harmonic transition-state theory on optB88-vdW//rev-vdW-DF2 gives SiIN(CH3)2(ads) → N(CH3)2(ads) + SiI(ads) on C54-phase TiSi2(111) with Si termination (remark: the same calculation in rev-vdW-DF2 missed its lab check on barriers; a lower minimum than the products' lies just after the saddle) a log10(k_rev/s⁻¹) at 300 °C, per site at unit coverages of 9.6. scalar-relativistic r²SCAN gives an isolated pair of neutral N and Ga atoms (lowest electronic state found, spin-unrestricted) a total spin squared ⟨S²⟩ at an interatomic distance of 0.4 Å of 0.00, a total spin squared ⟨S²⟩ at an interatomic distance of 0.45 Å of 0.00, a total spin squared ⟨S²⟩ at an interatomic distance of 0.5 Å of 0.00, a total spin squared ⟨S²⟩ at an interatomic distance of 0.6 Å of 0.00, a total spin squared ⟨S²⟩ at an interatomic distance of 0.7 Å of 0.00 and a total spin squared ⟨S²⟩ at an interatomic distance of 0.8 Å of 0.00. rev-vdW-DF2 gives HCOOH adsorbed on the Ru(10-11) surface a ZPE change on adsorption of 0 eV, a net atoms-in-molecules (AIM) charge of the adsorbate of -0.67 e, a work function shift on adsorption at 1 adsorbate per 0.93 nm² of -0.44 eV and a harmonic ν_max of the adsorbate of 3441 cm-1. PBE0-D3(BJ) predicts that gaseous TeH(OEt) has a dipole moment of 1.15 D, a HOMO energy, E_HOMO of -6.32 eV, a theoretical HOMO–LUMO gap of 4.64 eV, a zero point energy of 200.6 kJ mol⁻¹, a standard entropy S° at 298 K of 339 J/(mol K) and a harmonic frequency of the strongest IR band of 1084 cm-1. HSE06 on r²SCAN geometries predicts that a Ga atom (bonded to 4 O at 1.83 to 1.85 Å) in amorphous InGaZnO4 (defect-free, quenched sample 6) (remark: such values missed their lab check; a learned potential made the glass) has a C_Q(⁷¹Ga) of 12.9 MHz. GGA-PBEsol predicts that the band of the wag of SiH2 bonded to two Si (one mode per cell) at the reacting site before the step H* + H* → H2(g) (with both atoms from the first of two neighbouring top atoms that aren't dimerised (SiH-H and GeH-H); each site atom also has an outer H) on Si(001)-(2×1):H surface (in-plane cell area of 2.4 nm²) (remark: not checked against measurements; rough, from few k-points) has a per-cell infrared absorption intensity summed over x and y in the surface plane of 930 km/mol. PBEsol ΔSCF on HSE06 geometries gives a Si atom (bonded to 2 O at 1.62 Å, 1 N at 1.70 Å and 1 Si at 2.39 Å; bonded to the added N; 0.9 Å into the Si from the interface) at a regular Si-Si bond with added NH (charge 0; 1.4 Å into the Si from the interface) in a stack of SiO2 on Si(001) (model 2) (remark: atoms' shifts narrowly missed their lab check; one small model of the interface; the frozen core made Si's shifts 12% too large in test molecules) a ΔBE (Si 2p, same atom, with defect minus without) of 0.33 eV, an initial-state Si 2p binding energy shift relative to the same atom in the defect-free structure of -0.06 eV and a core-hole screening contribution to the Si 2p shift with respect to the same atom in the absence of the defect of 0.39 eV. r²SCAN+rVV10//rev-vdW-DF2 gives CH3CH2CH2C adsorbed on Co(0001) (remark: the same calculation in rev-vdW-DF2 missed its lab check) a formation energy (reference species: CH4(g), H2(g)) of 3.09 eV. rev-vdW-DF2 predicts that CHCOH adsorbed on the Ir(211) surface (remark: this method missed its lab check on binding energies) has a G_ads (harmonic), 10 Pa, 200 °C of -2.65 eV, a G_ads (harmonic), 10 Pa, 300 °C of -2.36 eV and a G_ads (harmonic), 10 Pa, 400 °C of -2.08 eV. ωB97M-V//r²SCAN+rVV10 gives the reaction O-MoCl2(OH)2* + H2O → O-MoCl(OH)3* + HCl (co-reactant's ligand exchange; following O-H* + MoCl5 → O-MoCl4* + HCl and then O-MoCl4* + H2O → O-MoCl3(OH)* + HCl and then O-MoCl3(OH)* + H2O → O-MoCl2(OH)2* + HCl; the grafted Mo is bonded to one O of the surface) on silanol-terminated SiO2(101) in the α-cristobalite structure, α_OH = 4.9 OH/nm² (single silanols only) (A = 1.63 nm² per surface cell) (remark: not checked against measurements) an E_ads of the unreacted molecule (negative = bound) of -0.82 eV and a reaction energy from separated reactants to separated products, best site found of 0.01 eV. r²SCAN predicts that a Zn interstitial defect (Zn_i) in sinoite (disilicon dinitride oxide) has a net atomic charge of Zn from Bader analysis, defect charge state +2 of 1.29 e, a net atomic charge of Zn from Bader analysis, defect charge state +1 of 0.71 e, a net atomic charge of Zn from Bader analysis, defect charge state 0 of 0.10 e and a net atomic charge of Zn from Bader analysis, defect charge state -2 of 0.14 e. GGA-PBEsol predicts that Si on Ti's site in a stack of monoclinic HfO2(010) between TiN(001) electrodes with 3.7 more O per nm² (in the electrode's outer plane at interface 1, at a site bonded to 5 N + 1 O, 9.4×10¹³ per cm²) (remark: one site in one model) has a Bader charge on Si of 3.00 e. ωB97M-V//ωB97X-D3(BJ) predicts that gaseous Mo(CO)3⁻ (anion of: tricarbonylmolybdenum) has a spin degeneracy of the electronic ground state of 2. r²SCAN-D4//ωB97X-D3(BJ) gives the gas-phase DI process e⁻ + Mo(CO)3(PF3) → 2e⁻ + Mo(CO)2(PF3)⁺ + CO (remark: not checked against measurements) a 0 K thermochemical limit for the reaction of 9.87 eV. HSE06 on r²SCAN geometries gives a Ga atom (neighbours O at 1.83, 1.83, 1.85 and 1.91 Å; nearest metal Ga at 2.96 Å; 3.72 Å from the defect) at an O vacancy (charge +1; the missing O was bonded to 2 Ga and 1 Zn; nearest metals Ga at 1.6 Å, Ga at 1.7 Å, Zn at 2.2 Å, Ga at 2.9 Å and Ga at 3.2 Å) in amorphous Ga-Zn-O with Ga:Zn = 5:1 (remark: not checked against measurements; a learned potential made the glass; this method's Ga and In couplings were 30 to 70% too small in two measured radicals; the isotropic part lacks core polarization; this form is never the stable one in HSE06) an isotropic ⁶⁹Ga hyperfine interaction A_iso of 111 MHz, a smallest-magnitude principal value of the ⁶⁹Ga hyperfine tensor of 108 MHz, a ⁶⁹Ga hyperfine tensor eigenvalue of second-largest magnitude of 108 MHz and a largest-magnitude principal component of the gallium-69 hyperfine interaction of 117 MHz. r²SCAN gives an In atom (bonded to 5 O; to 6 O without the defect; 3.96 Å from the defect) at an O vacancy (charge +2; the missing O was bonded to 1 In and 3 Ga; nearest metals Ga at 2.2 Å, In at 2.3 Å, Ga at 2.5 Å, Ga at 2.6 Å and Ga at 3.0 Å) in amorphous indium gallium zinc oxide with an atomic ratio of In:Ga:Zn = 1:3:2 (remark: such values missed their lab check, which had only other elements; a learned potential made the glass) a ¹¹⁵In quadrupolar coupling constant C_Q of 153 MHz and an asymmetry η_Q of the quadrupole coupling tensor of 0.82. r²SCAN gives an In atom (bonded to 6 O; 2.73 Å from the defect) at interstitial H (charge +1; as a hydroxyl; nearest metals In at 2.6 Å, Zn at 2.6 Å, In at 2.7 Å, In at 2.9 Å and In at 3.0 Å) in amorphous In-Zn-O with In:Zn = 1:1 (remark: such values missed their lab check, which had only other elements; a learned potential made the glass; includes a lasting rearrangement of the glass) a ¹¹⁵In quadrupolar coupling constant C_Q of -258 MHz and an asymmetry η_Q of the quadrupole coupling tensor of 0.85. detailed balance with unit sticking on r²SCAN+rVV10//rev-vdW-DF2 predicts that SiF2 adsorbed on Mo(110) (remark: the same calculation in rev-vdW-DF2 missed its lab check on binding energies) has a log10 of the desorption rate constant in s⁻¹ at 200 °C of -13.4, a log10 of the desorption rate constant in s⁻¹ at 300 °C of -8.2 and a log10 of the desorption rate constant in s⁻¹ at 400 °C of -4.6. RPBE//rev-vdW-DF2 gives an adlayer of atomic N on Cu(111) (0.9 nm² cell) an average formation energy per adsorbed species at 1.1 per square nanometre, relative to N2 in the gas phase of 1.73 eV. r²SCAN with a full core hole gives an O atom (neighbours Zn at 1.94 Å (which has 4 O), Ga at 1.96 Å (5 O), Zn at 2.03 Å (6 O), Zn at 2.07 Å (5 O)) in amorphous indium gallium zinc oxide with an atomic ratio of In:Ga:Zn = 2:1:2 (sample 3, generated by quenching, no defect introduced, smeared by 1 eV, energy axis anchored to the peak position measured for ZnO) (remark: not checked against measurements; a learned potential made the glass) a σ_peak (O K-edge absorption, 1st of 2 peaks) of 1.31 Mb and an oxygen K-edge photoabsorption cross section at peak 2 of 2 of 0.85 Mb. PBEsol at r²SCAN's lattice predicts that a substitutional N dopant (NC) in cubic C (carbon) (#227) (charge state 0, C_3v symmetry) has an average N–C bond length over 3 bonds to the defect N of 1.474 angstrom. ωB97M-V//ωB97X-D3(BJ) predicts that the gas-phase addition of H2O to VOCl3 to form V(OH)2Cl3 (remark: not checked against measurements) has a singlet TS enthalpy relative to isolated reactants (T = 298 K) of 141.0 kJ mol⁻¹. HSE06 gives a Zn atom occupying a Zr lattice site (ZnZr) in orthorhombic ordered Hf0.5Zr0.5O2 (#65) (remark: the host's gap may be too narrow) a transition level ε(2+/3+) measured from the VBM of 0.79 eV, a transition level ε(2+/3+) measured down from the CBM of 4.53 eV, a transition level ε(2-/2+) measured from the VBM of 0.96 eV and a transition level ε(2-/2+) measured down from the CBM of 4.36 eV. transition-state theory on optB88-vdW//r²SCAN+rVV10 (no better than guessing on published processes) predicts that the initial uptake of bis(cyclopentadienyl)dihydridomolybdenum with no inhibitor on clean Co(0001) vs. amorphous SiO2 with 4.1 OH/nm² (at 10 Pa precursor) (remark: r2SCAN+rVV10 missed its lab check on sticking probabilities; first steps on ideal surfaces, not a film's selectivity; one patch of a glass that a learned potential made; the limits are for a further step that takes 1 s or no time; the slab has a lower form; this approach missed its lab check on selectivity; uptake on Co(0001) may be too high; uptake on SiO2 may be too high) has a lower limit of log_10[R_uptake(Co(0001))/R_uptake(SiO2)] at 150 °C of 0.0, a lower limit of log_10[R_uptake(Co(0001))/R_uptake(SiO2)] at 250 °C of 1.1, an upper bound for the uptake rate on Co(0001) relative to that on SiO2, as log10, at 150 °C of 2.9 and an upper bound for the uptake rate on Co(0001) relative to that on SiO2, as log10, at 250 °C of 3.2. RPBE ΔSCF on r²SCAN+rVV10 geometries predicts that a surface Ti atom (bonded to 5 N, and to Si of the adsorbate; 0.1 Å below the adsorbate-free surface's top heavy atom) beside reacted SiCl4 (split into Cl3Si (on Ti) and Cl (on Ti)) on bare TiN(100) (coverage 0.86 per nm²) (remark: its lab check passed, but had no case like this; other products may be lower) has a titanium 2p3/2 core-electron binding energy shift (ΔCEBE) from the same level in the substrate of 0.00 eV. ωB97M-V//ωB97X-D3(BJ) predicts that the gas-phase electron-impact dissociative ionization SeBr + e⁻ → Se⁺ + Br + 2e⁻ (remark: not checked against measurements) has a 0 K thermochemical limit for the reaction of 11.95 eV. harmonic transition-state theory on optB88-vdW//rev-vdW-DF2 predicts that O atom transfer from adsorbed CO2 to the Si-terminated TaSi2(10-12) surface, leaving CO* (remark: the same calculation in rev-vdW-DF2 missed its lab check on barriers) has a log10 of the reaction probability per incident gas molecule at 300 °C of -0.3. ωB97M-V//ωB97X-D3(BJ) gives gaseous WF3Cl⁻ (anion of: chlorotrifluorotungsten) a spin degeneracy of the electronic ground state of 2. DLPNO-CCSD(T)/CBS//B3LYP-D4 plus ωB97M-V/SMD solvation predicts that the conversion of HF and GeH(GeH3)(SiH3)2 to GeHF(SiH3)2 and GeH4 in an aqueous medium (un-ionized molecules at 1 M in pure water, without explicit solvation) (remark: checked against only a few measurements; the continuum hydrates HF too weakly) has a reaction free energy at 25 °C of 0.7 kJ mol⁻¹. r²SCAN + Boltzmann transport with a constant mean free path predicts that hexagonal Nb3Bi2S6 (#193) (structure optimized with r2SCAN) (remark: this method missed its lab check) has a 295 K Hall concentration (unsigned, from the mean Hall coefficient) of 0.438 ×10²² cm⁻³ and a Hall mobility per nm of mean free path at 295 K of 4.15 cm²/Vs. ωB97X-D3(BJ) predicts that RhF6 + SiH3 → RhF5 + SiH3F (abstraction, gas phase) has a Δ_rS(298 K, 1 bar) of 27.1 J/(mol K) and a zero-point energy difference (products minus reactants) of 7.7 kJ mol⁻¹. HSE06 predicts that a missing Si atom close to the Si4O5N2/Si(001) heterointerface (depth 8.9 Å in Si (interface 2), site coordinated by 4 Si) (remark: one site in one model; a nearby site is lower; a lower state of another sort isn't counted; the defect moves or rebonds away from this site; this method missed its lab check) has a trap energy E_T − E_V for the -1/-2 transition, referenced to the Si valence band of 0.97 eV, an E_C − E_t (-1/-2, Si) of 0.15 eV, a trap energy E_T − E_V for the -1/-2 transition, with respect to the a-Si4O5N2 valence band of 3.16 eV and an E_c − E(-1/-2), amorphous Si4O5N2 of 2.85 eV.